Calculations on the Y₅Ir₄In (110) surface (space group #123) (7.1 Å film) with r2SCAN meta-GGA yield a surface energy of 1.30 J/m2.

With r2SCAN meta-GGA, we obtain for LaScAgGa (space group #216) a volume of 23.7 Å³/atom.

With HISS, we obtain for a (100) slab of SrPdAl₃ (about 13 Å thick, with Ga for the outermost Al) a work function of 3.86 eV.

Calculations on the Zr₂TiGa₂ (101) surface (space group #127) (5.0 Å film) with r2SCAN meta-GGA (remark: doubtful) yield a surface energy of 2.03 J/m2.

Calculations on Nb₄N₃ (space group #69) with TM yield a density of states within about 0.4 eV of the Fermi level of 0.399 states/eV per atom.

With HSE03, we obtain for P(O) (6-fold site) in orthorhombic La₂CoO₄ (1 in 16) (remark: doubtful) a net spin moment of the cell of 9 μB.

Calculations on the (010) surface of Bi2O3 (space group Pbcn) (10.4 Å film) with DFT (PBEsol) yield an electron affinity of 2.58 eV.

Calculations on P(C) (next to 3 Hf and 3 Zr) in Hf₄Zr₃C₂N₅ (space group #8) (1 in 6) with HSE06 hybrid DFT yield a density of states within about 0.4 eV of the Fermi level of 0.250 states/eV per atom.

With HSE06 hybrid DFT, we obtain for the IrRhPd (101̄1) surface (space group #164) (9.2 Å film) a work function of 5.14 eV.

With DFT (PBEsol), we obtain for the LuBiO₄ (001) surface (space group #13) (8.1 Å film) an ionization energy of 7.35 eV.

With DFT (PBEsol), we obtain for Ca₄CdAg₃ (space group #229) a bulk modulus of 40 GPa.

With HSE12, we obtain for the UCu₂Ge₂ (100) surface (space group #139) (4.0 Å film) a density of states within about 0.2 eV of the Fermi level of 0.276 states/eV per atom, a spin polarisation near the Fermi level of 1.07 % and a largest spin moment on one atom of 2.682 μB.

With DFT (PBEsol), we obtain for the Ti₂CuH₂ (100) surface (space group #139) (6.2 Å film) a work function of 4.05 eV.

Calculations on the full-Heusler HfNi₂Sn (110) surface (6.6 Å film) with DFT (PBEsol) yield a density of states within about 0.2 eV of the Fermi level of 0.812 states/eV per atom.

Calculations on the AgGaSTe (010) surface (space group #9) (8.4 Å film) with DFT-LDA yield an electron affinity of 4.25 eV.

Calculations on a (111) film of Pd6Zn2B (about 9 Å thick (on the ordered crystal's own axes), with Ni for the outermost Pd) with PBEsol+DMFT yield a largest lasting moment of a d shell in the paramagnet of 0.281 μB, a largest instantaneous moment of a d shell of 0.985 μB and a mass enhancement of the quasiparticles of 1.711.

Calculations on the Pt₂Cu₁₃ (001) surface (space group #2) (10.9 Å film) with HSE06 hybrid DFT yield a calculated band gap of 0.00 eV.

Calculations on Ta₂Si₃C₅ (space group #8) with PET-OMat-S (machine-learned potential) yield a volume of 11.9 Å³/atom.

Calculations on Sc₇InN₈ (space group #47) with HISS yield a calculated widest gap near the Fermi level of 1.883 eV and a calculated gap between filled and empty levels of 1.883 eV.

Calculations on the MgTiIrPt (100) surface (space group #119) (6.2 Å film) with r2SCAN meta-GGA yield a density of states within about 0.2 eV of the Fermi level of 0.689 states/eV per atom.

Calculations on AgSn2 (space group I4/mmm) with HSE06 hybrid DFT yield a density of states within about 0.4 eV of the Fermi level of 0.356 states/eV per atom.

With HISS, we obtain for the KAuBr₃ (100) surface (space group #12) (5.4 Å film) (remark: doubtful: it includes the strain energy of another functional's geometry) a surface energy of 0.13 J/m2.

With r2SCAN meta-GGA, we obtain for LiTiTe₂ (space group #164) a calculated band gap of 0.00 eV.

With r2SCAN meta-GGA, we obtain for Pd(Ag) in Ni₄AgIn (space group #216) (1 in 4) (remark: not the ground state; doubtful) a lattice constant a of 6.768 Å, a mean distance from the doped site to its 16 nearest neighbours of 2.825 Å and a change in volume per atom of -0.769 %.

With r2SCAN meta-GGA, we obtain for Ti₅Ni₄Pd₂Al (space group #44) a mean distance from Pd to its 13 nearest neighbours of 2.765 Å.

Calculations on the NbPdSi (010) surface (space group #62) (3.7 Å film) with r2SCAN+D3(BJ)-ATM yield a work function of 4.38 eV.

With HSE06 hybrid DFT, we obtain for the V₇Ge (100) surface (space group #139) (10.5 Å film) (remark: doubtful: it includes the strain energy of another functional's geometry) a surface energy of 2.64 J/m2.

With DFT (PBEsol), we obtain for a neutral N interstitial in Nb4AlB (space group P4/mcc) (24-atom cell) a density of states within about 0.4 eV of the Fermi level of 0.522 states/eV per atom.

With optPBE-vdW, we obtain for Zn(Ni) in NbNiTe₅ (space group #11) (1 in 4) a density of states within about 0.4 eV of the Fermi level of 0.363 states/eV per atom.

Calculations on Ge substituting for C in Zr4RuAlC2 (space group P-6m2) (1 in 8) with MS1 (remark: doubtful: it includes the strain energy of another functional's geometry) yield a substitution energy of 2.75 eV.

Calculations on neutral V(Si) (site 6 of 8) in Si₂CGe (space group #8) (48-atom cell) with HSE12 yield a density of states within about 0.4 eV of the Fermi level of 0.160 states/eV per atom.

With DFT-LDA, we obtain for majindeite (Mg₂Mo₃O₈) (remark: doubtful: it includes the strain energy of another functional's geometry) an energy of formation of -2.60 eV/atom.